First-principles data

Within GGA-PBEsol, Zn3WN4 (space group Pmn21) ((100) in-plane biaxial strain of -2.4%) (remark: doubtful) is found to have an electron effective mass of 1.43 electron masses.

Al3Ti3C4 (space group P3m1) (in the unit cell of Hf3Ti3C4) was studied in GGA-PBE, where its density of states within about 0.2 eV of the Fermi level equals 0.582 states/eV per atom.

Within GGA-PBEsol, Hf2ZrWC4 (space group C2/m) ((100) in-plane biaxial strain of -1%) is found to have a density of states within about 0.2 eV of the Fermi level of 0.289 states/eV per atom, an energy relative to the unstrained cell of 4.380 meV/atom and a mean in-plane stress, positive in tension of -5.902 GPa.

H2SeO4 (space group P212121) (-0.5% [010] uniaxial strain) was studied in r²SCAN+D3(BJ), where its energy relative to the unstrained cell equals 0.097 meV/atom and its uniaxial stress, positive in tension equals -0.212 GPa.